DFT results

formula & case & functional & remark & initial-state σ(ΔEB) of In 1s across atoms [eV] & min. In 1s ΔEB (initial state, vs. mean) [eV] & maximum initial-state In 1s binding-energy shift relative to the mean over these atoms [eV] \\
\hline
a-InGaZnO (In:Ga:Zn = 1:2:1) & 18 In atoms, melt-quench model no. 8, without defects & r2SCAN & not checked against measurements; a learned potential made the glass & 0.30 & -0.43 & 0.61 \\